{"compound": "C2H7AsO2", "space_group": "C2/c", "method": "HSE", "calculated band gap [eV]": 6.53}
{"compound": "Ni5Y2Ge3", "space_group": "#36", "method": "r²SCAN", "germanium 4p occupation number per atom": 3.2, "occupied Ge 4p band center relative to the Fermi level [eV]": -3.63}
{"compound": "SnLa2", "space_group": "#139", "method": "r²SCAN", "volume [A^3/atom]": 32.0}
{"compound": "C8H17N5O5Zn", "space_group": "#5", "method": "r2SCAN+rVV10 shifted to the HSE06 gap", "threshold energy for direct absorption of 1 per micrometer [eV]": 6.90, "calculated absorption onset relative to the band gap [eV]": 0.84, "threshold energy for direct absorption of 10 per micrometer [eV]": 7.24, "α_dir(589 nm) [per μm]": 0.00, "limiting efficiency of a 0.5-micrometre-thick solar cell based on the direct absorption spectrum [%]": 0.0}